Calculations on K2PtAs2 (Cmcm) (on the lattice of K2PtP2) with MACE-MPA-0+D3(BJ) (machine-learned potential) (remark: doubtful: it relaxed to a cell whose proportions differ from the given one's by over 8%) yield a lowest zone-centre optic mode frequency (negative when imaginary) of 56.01 cm⁻¹.
With DFT-r2SCAN, we obtain for Sr2Li2HfSe5 (C2/m) a lowest zone-centre optic mode frequency (negative when imaginary) of 36.71 cm⁻¹.
Calculations on zincblende ZnSe (+3% strain applied along the [001] axis) with DFT-PBEsol yield a lowest zone-centre optic mode frequency (negative when imaginary) of 204.7 cm⁻¹.
Calculations on Ca3Ga3Ge2SbO14 (P321) (keeping the Sr3Ga3Ge2SbO14 lattice) with DFT-HSE06 yield a lowest zone-centre optic mode frequency (negative when imaginary) of -48.53 cm⁻¹.
With DFT-PBEsol, we obtain for Sr2PtCoSi2 (P-4m2) a lowest zone-centre optic mode frequency (negative when imaginary) of 95.80 cm⁻¹.
Calculations on ZnCdSe2 (P-4m2) with DFT-HSE06 yield a lowest zone-centre optic mode frequency (negative when imaginary) of 41.19 cm⁻¹.
Calculations on TiAgAl (P63/mmc) (keeping the TiPdAl lattice) with MACE-MPA-0 (machine-learned potential) yield a lowest zone-centre optic mode frequency (negative when imaginary) of 66.35 cm⁻¹.
With PET-OMat-S (machine-learned potential), we obtain for Mg4CuAl (I422) a lowest zone-centre optic mode frequency (negative when imaginary) of 106.9 cm⁻¹.